- NbOI2-type NbOCl2 monolayer, at +4% biaxial strain, uniform polarization reversal at fixed lattice, s is the path length over all atoms: r²SCAN+rVV10 (remark: not checked against measurements) polar displacement of the metals along the metal-oxygen chain axis at s = 0.07 Å 0.23 Å, polar displacement of the metals along the metal-oxygen chain axis at s = 0.16 Å 0.17 Å, polar displacement of the metals along the metal-oxygen chain axis at s = 0.24 Å 0.12 Å, polar displacement of the metals along the metal-oxygen chain axis at s = 0.35 Å 0.04 Å, polar displacement of the metals along the metal-oxygen chain axis at s = 0.47 Å 0.00 Å